{"compound": "AgCu2Mg", "space_group": "P4/mmm", "method": "r2SCAN", "density of states within about 0.2 eV of the Fermi level [states/eV per atom]": 0.292, "mean Fermi velocity [10⁵ m/s]": 11.15, "Drude plasma energy (mean over directions) [eV]": 8.825, "Drude plasma energy (in the basal plane) [eV]": 8.927, "Drude plasma energy (along c) [eV]": 8.618, "resistivity times mean free path, ρλ (mean over directions) [10⁻¹⁶ Ω m²]": 7.808}
{"compound": "RhPtAl2", "space_group": "Pmmm", "method": "PBEsol", "density of states within about 0.2 eV of the Fermi level [states/eV per atom]": 0.281, "mean Fermi velocity [10⁵ m/s]": 7.683, "shear modulus (Hill average) [GPa]": 73.24, "Young's modulus (Hill average) [GPa]": 196.6, "Drude plasma energy (mean over directions) [eV]": 6.538, "resistivity times mean free path, ρλ (mean over directions) [10⁻¹⁶ Ω m²]": 11.01}
{"compound": "IrPdPt2", "space_group": "P4/mmm", "system": "lattice parameters set to CoPt2Pd values", "method": "LDA", "remark": "doubtful", "density of states within about 0.2 eV of the Fermi level [states/eV per atom]": 1.575}
{"compound": "SrZn5", "space_group": "P6/mmm", "method": "HSE06", "density of states within about 0.2 eV of the Fermi level [states/eV per atom]": 0.403}